Task: estimate the r2SCAN+rVV10 result for K₂Ti₃Sb₂Te₂ (space group P-3m1) (orbitals: K Sb Te Ti).
Answer: share of Ti d in the states at a free layer's Fermi level 65 %